Calculated properties

PBEsol run on MnCo3 [I4/mmm], (100) surface, 6.9 Å film finished: average distance from each atom to its closest neighbor = 2.396 angstrom, vertical distance between the film's topmost and bottommost nuclei = 5.596 angstrom, minimum interatomic distance = 2.347 angstrom
r2SCAN run on Au₂Ti₂C(101̄1) slab [R3̄m], 10.5-Å-thick slab finished: average distance from each atom to its closest neighbor = 2.357 angstrom, vertical distance between the film's topmost and bottommost nuclei = 9.485 angstrom, minimum interatomic distance = 2.051 angstrom
HSE06 run on Bi₂CuCs₅(112̄0) slab [R3̄m], 6.4-Å-thick slab finished: average distance from each atom to its closest neighbor = 3.241 angstrom, vertical distance between the film's topmost and bottommost nuclei = 4.020 angstrom, minimum interatomic distance = 2.586 angstrom
PBEsol run on La2OSe2 [Cmc21], (110) surface, 12.0 Å film finished: average distance from each atom to its closest neighbor = 2.527 angstrom, vertical distance between the film's topmost and bottommost nuclei = 12.05 angstrom, minimum interatomic distance = 2.145 angstrom
r2SCAN run on AlHf₄C₂Te(112̄0) slab [P6̄m2], 5.0-Å-thick slab finished: average distance from each atom to its closest neighbor = 2.340 angstrom, vertical distance between the film's topmost and bottommost nuclei = 4.793 angstrom, minimum interatomic distance = 2.143 angstrom
HSE06+D3 run on PtSe₂ [R3̄m], isolated sheet, 3-layer stack finished: average distance from each atom to its closest neighbor = 2.493 angstrom, thickness between the outermost atoms = 14.21 angstrom, mean spacing of neighbouring layers = 5.799 angstrom
r2SCAN run on RuSnSe [P21/c], (100) surface, 11.8 Å film finished: average distance from each atom to its closest neighbor = 2.479 angstrom, vertical distance between the film's topmost and bottommost nuclei = 9.463 angstrom, minimum interatomic distance = 2.398 angstrom
r2SCAN run on PtNiO₃(112̄0) slab [R3̄], 10.3-Å-thick slab (remark: not the ground state) finished: average distance from each atom to its closest neighbor = 1.952 angstrom, vertical distance between the film's topmost and bottommost nuclei = 9.568 angstrom, minimum interatomic distance = 1.816 angstrom
PBEsol run on CoY₃Te(110) slab [P2₁/m], 10.4-Å-thick slab finished: average distance from each atom to its closest neighbor = 2.719 angstrom, vertical distance between the film's topmost and bottommost nuclei = 9.664 angstrom, minimum interatomic distance = 2.344 angstrom
r2SCAN run on IrN₂(001) slab [P2₁/c], 9.3-Å-thick slab finished: average distance from each atom to its closest neighbor = 1.525 angstrom, vertical distance between the film's topmost and bottommost nuclei = 8.334 angstrom, minimum interatomic distance = 1.259 angstrom
HSE06+D3 run on RhBiBr₆ [C2], isolated sheet, 1-layer-thick film finished: average distance from each atom to its closest neighbor = 2.540 angstrom, thickness between the outermost atoms = 2.991 angstrom, cell length a = 6.858 angstrom
PBEsol run on Ti5Co7 [P-3m1], (10-10) surface, 8.2 Å film finished: average distance from each atom to its closest neighbor = 2.384 angstrom, vertical distance between the film's topmost and bottommost nuclei = 6.981 angstrom, minimum interatomic distance = 2.205 angstrom
r2SCAN+D3(BJ) run on Ta₂CSb₂ [R3̄m], isolated sheet, 3-layer stack finished: average distance from each atom to its closest neighbor = 2.500 angstrom, thickness between the outermost atoms = 28.36 angstrom, mean spacing of neighbouring layers = 10.72 angstrom
PBEsol run on CdO, film with its surfaces parallel to the (101) planes, roughly 10 Å in thickness, outermost Cd sites occupied by Mg finished: average distance from each atom to its closest neighbor = 2.025 angstrom, thickness between the outermost atoms = 8.300 angstrom, distance from a substituted site to the nearest host atom in the film = 1.877 angstrom
PBEsol run on NiCoRu₂(112̄0) slab [R3̄m], 3.9-Å-thick slab finished: average distance from each atom to its closest neighbor = 2.387 angstrom, vertical distance between the film's topmost and bottommost nuclei = 2.387 angstrom, minimum interatomic distance = 2.282 angstrom
PBEsol run on TiPt2Al, (110) film, about 8 Å thick, with In for the outermost Al finished: average distance from each atom to its closest neighbor = 2.646 angstrom, thickness between the outermost atoms = 7.197 angstrom, distance from a substituted site to the nearest host atom in the film = 2.785 angstrom
HSE06+D3 run on RhPoBr [C2/m], isolated sheet, 1-layer-thick film finished: average distance from each atom to its closest neighbor = 2.633 angstrom, thickness between the outermost atoms = 2.922 angstrom, cell length a = 3.777 angstrom, unit-cell parameter b = 6.792 angstrom
r2SCAN run on Ni₇Ti₆(101̄1) slab [R3̄m], 8.1-Å-thick slab finished: average distance from each atom to its closest neighbor = 2.451 angstrom, vertical distance between the film's topmost and bottommost nuclei = 7.430 angstrom, minimum interatomic distance = 2.337 angstrom
r2SCAN run on Zn₃PtBa(010) slab [Cmc2₁], 6.0-Å-thick slab finished: average distance from each atom to its closest neighbor = 2.679 angstrom, vertical distance between the film's topmost and bottommost nuclei = 4.527 angstrom, minimum interatomic distance = 2.504 angstrom
r2SCAN run on TiWN2 [P3m1], (11-20) surface, 4.6 Å film finished: average distance from each atom to its closest neighbor = 1.939 angstrom, vertical distance between the film's topmost and bottommost nuclei = 3.632 angstrom, minimum interatomic distance = 1.872 angstrom
PBEsol run on Sn₂Zn₂CaSr(112̄0) slab [P3m1], 4.7-Å-thick slab finished: average distance from each atom to its closest neighbor = 2.758 angstrom, vertical distance between the film's topmost and bottommost nuclei = 2.993 angstrom, minimum interatomic distance = 2.679 angstrom
r2SCAN run on Zr4GaSnC2 [P-6m2], (11-20) surface, 8.3 Å film finished: average distance from each atom to its closest neighbor = 2.355 angstrom, vertical distance between the film's topmost and bottommost nuclei = 6.823 angstrom, minimum interatomic distance = 2.163 angstrom
PBEsol run on Rh₂CrTe₄(001) slab [C2/m], 5.9-Å-thick slab finished: average distance from each atom to its closest neighbor = 2.568 angstrom, vertical distance between the film's topmost and bottommost nuclei = 5.152 angstrom, minimum interatomic distance = 2.559 angstrom
r2SCAN run on ScAg4 [I4/m], (110) surface, 13.8 Å film finished: average distance from each atom to its closest neighbor = 2.887 angstrom, vertical distance between the film's topmost and bottommost nuclei = 12.97 angstrom, minimum interatomic distance = 2.872 angstrom